First-principles data

Formula  Symmetry  System  Method  C adsorption energy from a machine-learned potential (geometry optimized with that potential, not DFT) [eV]  E_ads of CH₃ (MLIP energy and geometry, no DFT relaxation) [eV]  MLIP adsorption energy of C relative to that of CH₃ (MLIP-relaxed structure, no DFT relaxation) [eV]
monoclinic Pd₅Se₄  P2₁/c  (010) surface, slab: large  learned potential, on a structure that it relaxed and DFT didn't  4.05  0.85  3.21